DFT results

[r²SCAN] Ca₄MgIr in No. 15: CIELAB lightness = 80, CIELAB red-green coordinate a* = 4, b* (CIELAB color) = 11, C* (CIELAB color) = 12
[r²SCAN] ordered RuGa₀.₅Al₀.₅ in No. 225: average Bader charge of Ru = -1.28 e, average Bader charge of Ga = 0.51 e, average Bader charge of Al = 2.05 e
[r²SCAN] Ba₃SrGa in No. 136: average Bader charge of Ba = 0.53 e, average Bader charge of Sr = 0.10 e, average Bader charge of Ga = -1.69 e
[r²SCAN] MgIrGa₅ in No. 123: absorptive part of the interband relative permittivity at 0.5 eV = 49, absorptive part of the interband relative permittivity at 0.75 eV = 38, absorptive part of the interband relative permittivity at 1 eV = 39, absorptive part of the interband relative permittivity at 1.25 eV = 41, absorptive part of the interband relative permittivity at 1.5 eV = 41, absorptive part of the interband relative permittivity at 2 eV = 34
[r²SCAN] Fr₂RbLaF₆ in No. 225: me* = 0.45 m0
[r²SCAN] MgZr2Au3 in P4/mmm: Zr 4d orbital occupancy per atom = 3.1, band center ε_4d − EF of occupied Zr states = -2.24 eV, Au 5d orbital occupancy per atom = 9.6, band center ε_5d − EF of occupied Au states = -5.13 eV
[r2SCAN+rVV10] C₂H₈AsNO₆ in No. 14: hole effective mass along the b axis = 10 m0, hole effective mass at 18° from [10−1] = 21 m0, hole effective mass at 24° from [101] = 25 m0
[r2SCAN+rVV10 shifted to the HSE06 gap] C₁₈H₁₇N₃ in No. 2: long-wavelength index of refraction = 2.03, electronic dielectric constant = 4.12, n at 589 nm = 2.68, long-wavelength Δn = 1.025, refractive-index anisotropy at 589 nm = 2.338, threshold energy for direct absorption of 1 per micrometer = 2.33 eV